First-principles data

Task: estimate the r²SCAN result for Ba2AgAl2 in C2/c.
Answer: imaginary dielectric function ε2 (interband only) at 0.5 eV 29, imaginary dielectric function ε2 (interband only) at 0.75 eV 31, imaginary dielectric function ε2 (interband only) at 1 eV 24, imaginary dielectric function ε2 (interband only) at 1.25 eV 21, imaginary dielectric function ε2 (interband only) at 1.5 eV 21 and imaginary dielectric function ε2 (interband only) at 2 eV 16

Q: What does r²SCAN give for tetragonal La₂AuGa₁₀ in I4/mmm, no. 139?
A: The imaginary dielectric function ε2 (interband only) at 3 eV is 19 and the imaginary dielectric function ε2 (interband only) at 5 eV is 6.0.

Q: What does r²SCAN give for cubic V₆RuGa in Pm3̄, no. 200?
A: The imaginary dielectric function ε2 (interband only) at 3 eV is 21 and the imaginary dielectric function ε2 (interband only) at 5 eV is 12.

Task: estimate the r²SCAN result for rhombohedral IrCu₃ in R3̄m, no. 166.
Answer: imaginary dielectric function ε2 (interband only) at 3 eV 12 and imaginary dielectric function ε2 (interband only) at 5 eV 6.4

Task: estimate the r²SCAN result for tetragonal PdPt₉Ga₂ in P4/mmm, no. 123.
Answer: imaginary dielectric function ε2 (interband only) at 0.5 eV 121, imaginary dielectric function ε2 (interband only) at 0.75 eV 82, imaginary dielectric function ε2 (interband only) at 1 eV 48, imaginary dielectric function ε2 (interband only) at 1.25 eV 41, imaginary dielectric function ε2 (interband only) at 1.5 eV 33 and imaginary dielectric function ε2 (interband only) at 2 eV 27

Task: estimate the r²SCAN result for orthorhombic FeNi₂ in Cmcm, no. 63.
Answer: imaginary dielectric function ε2 (interband only) at 0.5 eV 60, imaginary dielectric function ε2 (interband only) at 0.75 eV 39, imaginary dielectric function ε2 (interband only) at 1 eV 26, imaginary dielectric function ε2 (interband only) at 1.25 eV 26, imaginary dielectric function ε2 (interband only) at 1.5 eV 28 and imaginary dielectric function ε2 (interband only) at 2 eV 25

Task: estimate the r²SCAN result for tetragonal La₂AgSi₂ in P4/mbm, no. 127.
Answer: imaginary dielectric function ε2 (interband only) at 3 eV 12 and imaginary dielectric function ε2 (interband only) at 5 eV 8.2

Task: estimate the r²SCAN result for hexagonal MnNiGa in P63/mmc.
Answer: imaginary dielectric function ε2 (interband only) at 3 eV 10 and imaginary dielectric function ε2 (interband only) at 5 eV 8.6

Q: What does r²SCAN give for rhombohedral Sr₂Rh₃Pt in R3̄m, no. 166?
A: The imaginary dielectric function ε2 (interband only) at 0.5 eV is 56, the imaginary dielectric function ε2 (interband only) at 0.75 eV is 52, the imaginary dielectric function ε2 (interband only) at 1 eV is 54, the imaginary dielectric function ε2 (interband only) at 1.25 eV is 42, the imaginary dielectric function ε2 (interband only) at 1.5 eV is 35 and the imaginary dielectric function ε2 (interband only) at 2 eV is 16.

Task: estimate the r²SCAN result for hexagonal Sc₂Cu₃Al in P6₃/mmc, no. 194.
Answer: imaginary dielectric function ε2 (interband only) at 3 eV 7.2 and imaginary dielectric function ε2 (interband only) at 5 eV 7.4

Task: estimate the r²SCAN result for rhombohedral Sr₂Zn₁₅In₂ in R3̄m, no. 166.
Answer: imaginary dielectric function ε2 (interband only) at 0.5 eV 117, imaginary dielectric function ε2 (interband only) at 0.75 eV 75, imaginary dielectric function ε2 (interband only) at 1 eV 63, imaginary dielectric function ε2 (interband only) at 1.25 eV 54, imaginary dielectric function ε2 (interband only) at 1.5 eV 49 and imaginary dielectric function ε2 (interband only) at 2 eV 38

Task: estimate the r²SCAN result for ZrIrCu in Cmcm.
Answer: imaginary dielectric function ε2 (interband only) at 0.5 eV 85, imaginary dielectric function ε2 (interband only) at 0.75 eV 47, imaginary dielectric function ε2 (interband only) at 1 eV 29, imaginary dielectric function ε2 (interband only) at 1.25 eV 21, imaginary dielectric function ε2 (interband only) at 1.5 eV 23 and imaginary dielectric function ε2 (interband only) at 2 eV 20

Task: estimate the r²SCAN result for orthorhombic Nb₅Rh₆Ga in Immm, no. 71.
Answer: imaginary dielectric function ε2 (interband only) at 3 eV 25 and imaginary dielectric function ε2 (interband only) at 5 eV 13

Q: What does r²SCAN give for orthorhombic LaRh₃SiB in Cmcm, no. 63?
A: The imaginary dielectric function ε2 (interband only) at 0.5 eV is 18, the imaginary dielectric function ε2 (interband only) at 0.75 eV is 29, the imaginary dielectric function ε2 (interband only) at 1 eV is 23, the imaginary dielectric function ε2 (interband only) at 1.25 eV is 22, the imaginary dielectric function ε2 (interband only) at 1.5 eV is 26 and the imaginary dielectric function ε2 (interband only) at 2 eV is 19.

Task: estimate the r²SCAN result for monoclinic BaNi₂Sb₂ in C2/m, no. 12.
Answer: imaginary dielectric function ε2 (interband only) at 0.5 eV 19, imaginary dielectric function ε2 (interband only) at 0.75 eV 24, imaginary dielectric function ε2 (interband only) at 1 eV 31, imaginary dielectric function ε2 (interband only) at 1.25 eV 24, imaginary dielectric function ε2 (interband only) at 1.5 eV 17 and imaginary dielectric function ε2 (interband only) at 2 eV 7.7

Task: estimate the r2SCAN+rVV10 result for trigonal InTi₃Se₆ in P3̄m1, no. 164.
Answer: imaginary dielectric function ε2 (interband only) at 3 eV 8.2 and imaginary dielectric function ε2 (interband only) at 5 eV 9.2

Q: What does r²SCAN give for monoclinic Zr₈NbBi₂ in C2/m, no. 12?
A: The imaginary dielectric function ε2 (interband only) at 3 eV is 16 and the imaginary dielectric function ε2 (interband only) at 5 eV is 11.

Q: What does r²SCAN give for La3Pt4Sn4 in Immm?
A: The imaginary dielectric function ε2 (interband only) at 3 eV is 11 and the imaginary dielectric function ε2 (interband only) at 5 eV is 8.6.

Q: What does r²SCAN give for V3CoNi4 in I4/mmm?
A: The imaginary dielectric function ε2 (interband only) at 3 eV is 24 and the imaginary dielectric function ε2 (interband only) at 5 eV is 9.1.

Task: estimate the r²SCAN result for rhombohedral La₃Ni₇B₂ in R3̄m, no. 166.
Answer: imaginary dielectric function ε2 (interband only) at 0.5 eV 44, imaginary dielectric function ε2 (interband only) at 0.75 eV 36, imaginary dielectric function ε2 (interband only) at 1 eV 40, imaginary dielectric function ε2 (interband only) at 1.25 eV 35, imaginary dielectric function ε2 (interband only) at 1.5 eV 29 and imaginary dielectric function ε2 (interband only) at 2 eV 22

Q: What does r²SCAN give for tetragonal Hf₃Mn₂Rh in P4/mmm, no. 123?
A: The imaginary dielectric function ε2 (interband only) at 0.5 eV is 61, the imaginary dielectric function ε2 (interband only) at 0.75 eV is 33, the imaginary dielectric function ε2 (interband only) at 1 eV is 28, the imaginary dielectric function ε2 (interband only) at 1.25 eV is 28, the imaginary dielectric function ε2 (interband only) at 1.5 eV is 25 and the imaginary dielectric function ε2 (interband only) at 2 eV is 21.

Q: What does r²SCAN give for orthorhombic La₅YAg₆ in Cmmm, no. 65?
A: The imaginary dielectric function ε2 (interband only) at 0.5 eV is 49, the imaginary dielectric function ε2 (interband only) at 0.75 eV is 34, the imaginary dielectric function ε2 (interband only) at 1 eV is 24, the imaginary dielectric function ε2 (interband only) at 1.25 eV is 18, the imaginary dielectric function ε2 (interband only) at 1.5 eV is 14 and the imaginary dielectric function ε2 (interband only) at 2 eV is 9.7.

Q: What does r²SCAN give for rhombohedral Mg₄IrZn₂ in R3̄m, no. 166?
A: The imaginary dielectric function ε2 (interband only) at 0.5 eV is 20, the imaginary dielectric function ε2 (interband only) at 0.75 eV is 21, the imaginary dielectric function ε2 (interband only) at 1 eV is 25, the imaginary dielectric function ε2 (interband only) at 1.25 eV is 29, the imaginary dielectric function ε2 (interband only) at 1.5 eV is 31 and the imaginary dielectric function ε2 (interband only) at 2 eV is 27.

Q: What does r²SCAN give for rhombohedral Y₂Zn₁₆Ga in R3m, no. 160?
A: The imaginary dielectric function ε2 (interband only) at 3 eV is 22 and the imaginary dielectric function ε2 (interband only) at 5 eV is 5.1.